Computed values

| formula | space group | case | method | electron affinity [eV] | experimental value |
|---|---|---|---|---|---|
| rock-salt zinc monoxide | Fm-3m | (001) slab, 6.4 Å slab | rSCAN | 4.02 | ZnO (phase not stated): electron affinity 4.1 eV (from conduction band level) |
| Al4P3As | R3m | (11-20) surface, 9.8 Å film | DFT-PBE | 4.62 | - |